According to rev-vdW-DF2//r2SCAN+rVV10, Si(NCO)4 adsorbed on bare Ru(0001) (1.01 nm² cell) (remark: this method missed its lab check on desorption) has an adsorption energy for molecular (undissociated) adsorption, negative if favourable of -2.38 eV.
At the r2SCAN+rVV10 level, bis(ethylcyclopentadienyl)ruthenium adsorbed on a full inhibitor layer of 3-hexyne (bound by hexyne + H* → C6H11*; 2.8 per nm²), less one molecule per cell, on native copper oxide modeled as Cu$_2$O(100) with 5.6 bridging OH nm⁻² (in-plane cell area 1.43 nm²) (remark: not checked against measurements) shows an adsorption energy for molecular (undissociated) adsorption, negative if favourable of -1.09 eV.
At the r2SCAN+rVV10 level, tricarbonyl(trimethylenemethane)ruthenium adsorbed on a full inhibitor layer of 3-hexyne (bound by hexyne → C6H9* + ½ H2; 3.0 per nm²) on bare Pt(111) (1.67 nm² cell) (remark: not checked against measurements) shows an adsorption energy for molecular (undissociated) adsorption, negative if favourable of -0.65 eV.
According to r2SCAN+rVV10, (ethylcyclopentadienyl)(pyrrolyl)ruthenium adsorbed on a full inhibitor layer of butanethiol (bound by BuSH → C4H9S* + ½ H2; 6.1 per nm²) on clean Cu(111) surface (in-plane cell area 1.48 nm²) (remark: not checked against measurements) has an adsorption energy for molecular (undissociated) adsorption, negative if favourable of -0.39 eV.
At the optB88-vdW//r2SCAN+rVV10 level, H2O adsorbed on a full inhibitor layer of bis(dimethylamino)dimethylsilane (bound by SiMe2(NMe2)2 + H* → SiC4H12N* + C2H7N; 2.0 per nm²) on amorphous MoO$_3$ with 4.1 OH/nm² (model of the native oxide on Mo) (in-plane cell area 1.46 nm²) (remark: r2SCAN+rVV10 missed its lab check on layers' densities and losses; one patch of a glass that a learned potential made) shows an adsorption energy for molecular (undissociated) adsorption, negative if favourable of -0.84 eV.
According to rev-vdW-DF2//r2SCAN+rVV10, (cyclopentadienyl)tris(dimethylamido)hafnium adsorbed on a full inhibitor layer of octylphosphonic acid (bound by OctPO3H2 + OH* → PC8H17O3* + H* + H2O; 5.0 per nm²) on amorphous HfO$_2$ surface with an OH density of 6.7 nm⁻² (in-plane cell area 1.19 nm²) (remark: not checked against measurements; one patch of a glass that a learned potential made; the reference layer relaxed to a lower form) has an adsorption energy for molecular (undissociated) adsorption, negative if favourable of -0.57 eV.
At the optB88-vdW//r2SCAN+rVV10 level, Co(CO)3(NO) adsorbed on a full inhibitor layer of aniline (bound by aniline → C6H6N* + ½ H2; 4.5 per nm²) on clean (100) surface of TiN (in-plane cell area 1.78 nm²) (remark: not checked against measurements) shows an adsorption energy for molecular (undissociated) adsorption, negative if favourable of -0.39 eV.
At the r2SCAN+rVV10 level, tetrakis(dimethylamido)hafnium adsorbed on a full inhibitor layer of 3-hexyne (bound by hexyne → C6H9* + ½ H2; 3.2 per nm²) on bare cubic TaN(100), distorted (in-plane cell area 1.54 nm²) (remark: not checked against measurements; its electronic state is in doubt; the ideal slab's distortion is peculiar to this cell) shows an adsorption energy for molecular (undissociated) adsorption, negative if favourable of -0.81 eV.
At the r2SCAN+rVV10 level, Mo(CO)6 adsorbed on a full inhibitor layer of iodoethane (bound by EtI → C2H5* + I*; 2.6 per nm²), less one molecule per cell, on clean Mo(110) surface (in-plane cell area 1.54 nm²) (remark: not checked against measurements; it binds more strongly between the inhibitors) shows an adsorption energy for molecular (undissociated) adsorption, negative if favourable of -0.68 eV.
According to r2SCAN+rVV10, MoO2Br2 adsorbed on a full inhibitor layer of aniline (bound by aniline → C6H6N* + ½ H2; 2.7 per nm²), less one molecule per cell, on clean W(110) surface (in-plane cell area 1.48 nm²) (remark: not checked against measurements) has an adsorption energy for molecular (undissociated) adsorption, negative if favourable of -5.87 eV.
At the rev-vdW-DF2//r2SCAN+rVV10 level, tricarbonyl(trimethylenemethane)ruthenium adsorbed on a full inhibitor layer of (dimethylamino)trimethylsilane (bound by SiMe3(NMe2) + H* → SiC3H9* + C2H7N; 2.3 per nm²), less one molecule per cell, on hydroxylated rutile SnO2(110), with 4.7 terminal OH and 4.7 bridging OH per nm² (1.29 nm² cell) (remark: not checked against measurements; sensitive to the slab's thickness) shows an adsorption energy for molecular (undissociated) adsorption, negative if favourable of -0.59 eV.
At the optB88-vdW//r2SCAN+rVV10 level, MoCl5 adsorbed on a full inhibitor layer of aniline (bound by aniline → aniline*; 0.9 per nm²) on amorphous Al$_2$O$_3$ with 7.2 × 10¹⁴ F atoms/cm² (in-plane cell area 1.11 nm²) (remark: not checked against measurements; includes a rearrangement of the surface; one patch of a glass that a learned potential made; the slab has a lower form) shows an adsorption energy for molecular (undissociated) adsorption, negative if favourable of -1.07 eV.
At the ωB97M-V//r2SCAN+rVV10 level, tetrakis(dimethylamido)hafnium adsorbed on hydroxylated (0001) face of hexagonal La$_2$O$_3$ at an areal OH density of 10.0 nm⁻² (in-plane cell area 1.20 nm²) (remark: not checked against measurements; includes a rearrangement of the surface; the slab has a lower form; the surface has many forms, and lower ones may exist) shows an adsorption energy for molecular (undissociated) adsorption, negative if favourable of -2.15 eV.
At the RPBE//r2SCAN+rVV10 level, tetrakis(dimethylamido)hafnium adsorbed on clean (110) surface of RuO$_2$ (in-plane cell area 1.18 nm²) (remark: not checked against measurements; its electronic state is in doubt; r2SCAN+rVV10's magnetism here may be an artefact) shows an adsorption energy for molecular (undissociated) adsorption, negative if favourable of -0.24 eV.
According to optB88-vdW//r2SCAN+rVV10, HfCl4 adsorbed on a full inhibitor layer of pyridine (bound by pyridine → C5H4N* + H*; 3.8 per nm²), less one molecule per cell, on bare C54-TiSi2(001) (1.57 nm² cell) (remark: not checked against measurements; includes a rearrangement of the surface; the slab has a lower form) has an adsorption energy for molecular (undissociated) adsorption, negative if favourable of -2.07 eV.
According to rev-vdW-DF2//r2SCAN+rVV10, tetrakis(dimethylamido)hafnium adsorbed on bare β-Mo2N(001) (in-plane cell area 1.44 nm²) (remark: not checked against measurements; its electronic state is in doubt; r2SCAN+rVV10's magnetism here may be an artefact; the slab has a lower form) has an adsorption energy for molecular (undissociated) adsorption, negative if favourable of -3.51 eV.